DFT results

Formula & Space group & System & Functional & Remark & Result \\
\hline
GeHfO4 & P63mc & neutral Ge-on-Hf antisite, 36-atom cell, from the pure elements & r2SCAN meta-GGA & doubtful & defect formation energy 6.19 eV \\
3R-CaSi$_2$ & - & neutral Si vacancy, biaxially strained by -1.2% in the (0001) plane, supercell of 48 atoms, silicon-rich & DFT (PBEsol) & - & defect formation energy 2.52 eV \\
Ba3GaN3 & - & (0001) film, about 8 Å thick (on the ordered crystal's own axes), with Sc for the outermost Ga & DFT (PBEsol) & - & ionisation energy 2.42 eV \\
ZrTiSi2 & Pmc21 & (010) surface, 10.3 Å film & DFT (PBEsol) & - & average nearest-neighbour interatomic distance 2.505 Å; vertical distance between the film's topmost and bottommost nuclei 9.243 Å; minimum distance between any two atoms 2.371 Å \\